Simulation summary

r2SCAN on r2SCAN+rVV10 geometries run on unpassivated silicon (100) in the p(2×2) tilted-dimer structure, Cl atom (bonded to Ga) of intact adsorbed GaCl3, adsorbate coverage of 0.85 per nm² (remark: partly dissociated, with a bond stretched by over 18%; at best metastable, as a reacted form is lower) finished: ground-state Bader charge of Cl = -0.53 e, atoms-in-molecules (AIM) charge on Cl with the core vacancy present and its charge counted = 0.12 e, ΔN_Bader of the adsorbate (core-hole state minus ground state, overestimates charge transfer) = 0.45
DD-RSH-CAM run on zinc-blende InP, Cu interstitial defect finished: r_min(Cu–P), charge state q = +1 = 2.52 angstrom
transition-state theory on rev-vdW-DF2//r2SCAN+rVV10 run on bare (110) face of molybdenum, trimethylindium adsorbed, 1.12 nm² slab cell, gas phase at 10 Pa (remark: this method missed its lab check on desorption) finished: base-10 logarithm of the equilibrium fractional coverage of the intact adsorbate at 250 °C, without reactions = -8.3
HSE06 run on polar orthorhombic ZrO2, P dopant on an O site, Wyckoff 4a site with 3 Zr + 1 O neighbours, mean distance 2.23 Å, chemical potentials set to the elemental phases (remark: an unsure finite-size correction; not checked against measurements) finished: defect formation energy at the valence band maximum (q = +5) = -6.49 eV
transition-state theory with Eckart tunneling on PBE0-D3(BJ)//ωB97X-D3(BJ) run on bimolecular gas-phase insertion step SiF2 + BCl3 → BCl2SiClF2 (remark: the same calculation in ωB97M-V missed its lab check on rates; may be far slower at low pressure) finished: log10 k at 100 °C (high-pressure limit, k in cm³ molecule⁻¹ s⁻¹) = -14.4, log10 k at 200 °C (high-pressure limit, k in cm³ molecule⁻¹ s⁻¹) = -14.3, log10 k at 300 °C (high-pressure limit, k in cm³ molecule⁻¹ s⁻¹) = -14.2, log10 k at 400 °C (high-pressure limit, k in cm³ molecule⁻¹ s⁻¹) = -14.1
ωB97X-D3(BJ) run on gaseous MgBr2⁺, doublet, cation of: magnesium dibromide finished: harmonic wavenumber of normal mode 1 of 3 in order of increasing frequency = 126 cm^-1, harmonic wavenumber of normal mode 2 of 3 in order of increasing frequency = 315 cm^-1, harmonic wavenumber of normal mode 3 of 3 in order of increasing frequency = 408 cm^-1
LAK + Landauer transport run on H solute at the Rh Σ5(210)[001] STGB (fcc), interstitial solute, N/A = 1.24 nm⁻² (remark: the same calculation in r2SCAN missed its lab check on pure metals' clean boundaries; may not be converged) finished: segregation-induced change in GB specific resistance = 0 fΩ m², area-specific resistance = 0.301 fΩ m², mean electron reflectivity = 41.7 %, Landauer conductance per unit cross-sectional area = 1.383 ×10¹⁵ S/m²
HSE06 on r2SCAN geometries run on amorphous InGaZnO_x (In/Ga/Zn molar ratio 4/2/3), In atom (bonded to 6 O; 2.60 Å from the defect) at interstitial H (charge -1; as a hydroxyl; nearest metals Zn at 2.4 Å, In at 2.6 Å, In at 2.6 Å, In at 3.0 Å and In at 3.0 Å) (remark: such values missed their lab check, which had only other elements; a learned potential made the glass; it may ionize in a larger cell; metals trap two of the electrons, and in HSE06 such forms are almost never as stable as charge +1; includes a lasting rearrangement of the glass) finished: nuclear quadrupole interaction constant C_Q(¹¹⁵In) = 259 MHz
r2SCAN run on low quartz (SiO2), complex of a C dopant on an O site and an Al dopant on a Si site, charge +1, atom: Al with 3 O at 1.67 to 1.93 Å and 1 C at 2.00 Å, part of the defect finished: ground-state Bader charge of Al = 2.44 e
transition-state theory on rev-vdW-DF2//r2SCAN+rVV10 run on amorphous HfO2 surface with an OH density of 6.7 nm⁻², reaction nPrCOOH → C4H7O2* + H* (by O-H scission; nPrCOOH = butanoic acid), 1.19 nm² slab cell, gas phase at 10 Pa (remark: this method missed its lab check on sticking probabilities; no saddle was found; one patch of a glass that a learned potential made; other bonds change too; the product can fall back, so it assumes a further step that takes 1 s) finished: log10 of the net rate per site in s⁻¹ at 150 °C, ignoring competing reactions = 2.3, log10 of the net rate per site in s⁻¹ at 250 °C, ignoring competing reactions = -0.9, log10 of the net rate per site in s⁻¹ at 350 °C, ignoring competing reactions = -3.1, log10 of the net rate per site in s⁻¹ at 450 °C, ignoring competing reactions = -4.6
r2SCAN+rVV10 run on bare anatase TiO2(101) surface, etch step *TiF + HF(g) → *TiF-F + H (on 1 O) (HF splitting its H-F bond; once the site has reacted with 1 HF), 1.16 nm² surface cell finished: difference in zero-point energy between the transition state and the adsorbed state (TS minus adsorbed) = -0.03 eV, ZPE(TS) − ZPE(separated reactants) = 0.05 eV, zero-point correction to the adsorption energy before reaction = 0.08 eV, zero-point vibrational energy correction to the reaction energy, separated reactants to product = 0.09 eV
rev-vdW-DF2 run on Ge in place of one Si atom in the top plane of the Si/Ti-terminated C54-TiSi2(131) surface, lattice constants ordered a < b < c finished: Ge z-coordinate relative to the top atoms of the clean slab (positive towards vacuum) = 0.19 angstrom, off-center displacement of Ge = 0.20 angstrom, d_min(Ge–Ti) = 2.56 angstrom, d_min(Ge–Si) = 2.67 angstrom, Bader charge on Ge = -0.61 e, maximal displacement magnitude among host atoms = 0.08 angstrom